Calculated properties

HSE06-D3(BJ)//r²SCAN+rVV10 gives the reaction O-Mo(NMe2)3* + H2O → O-Mo(NMe2)2(OH)* + HNMe2 (co-reactant's ligand exchange; following O-H* + Mo(NMe2)4 → O-Mo(NMe2)3* + HNMe2; the grafted Mo is bonded to one O of the surface) on α-cristobalite SiO2(101) with 4.9 single silanols per nm² (1.63 nm² cell) (remark: r2SCAN+rVV10 missed its lab check on barriers; a lower path may exist) a transition-state energy relative to the adsorbed state of 0.35 eV and a transition-state energy relative to the separated reactants of -0.27 eV.